DFT results

## K3ErOs2O9 (space group P-3m1)
r²SCAN results
formation enthalpy: -1.94 eV atom⁻¹

## Pd2Au3In2 (space group C2/m)
r²SCAN results
formation enthalpy: -0.32 eV atom⁻¹

## Nb4VSi3 (space group I4/mcm)
r²SCAN results
formation enthalpy: -0.71 eV atom⁻¹

## Rb2MoO2F4 (space group Ama2)
r²SCAN results
formation enthalpy: -2.79 eV atom⁻¹